Simulation summary

formula; system; theory; remark; work-function-corrected W 4f7/2 binding energy shift vs. W with 6 bonded F neighbours in WF6 vapour (Φ of the adsorbate-free surface added) [eV]
bare Al(111); W atom (bonded to 6 F, and to Al of the surface) of intact adsorbed WF6, coverage 0.91 per nm²; RPBE ΔSCF on r2SCAN+rVV10 geometries; "not checked against measurements; partly dissociated, with a bond stretched by over 18%; at best metastable, as a reacted form is lower; about the mean of a spin-split line; less sure for a transition metal in a compound"; -7.98